DFT results

At the r²SCAN+rVV10 with HSE06 band edges level, P63/mmc Ti(0001) on R-3c LaAlO3(0001), fit 3 (remark: this method failed a lab check: a barrier's change between two metals on one substrate) shows an n-type Schottky barrier of 0.836 eV and a p-type Schottky barrier of 4.41 eV.

At the r²SCAN level, Ca2Mn2ZnAs2O2 (I4/mmm, No. 139) shows a largest local moment of 3.82 Bohr magnetons, a spontaneous magnetization of 0.00 T and an energy by which FM order is favored over the best competing order of -522 meV per magnetic atom.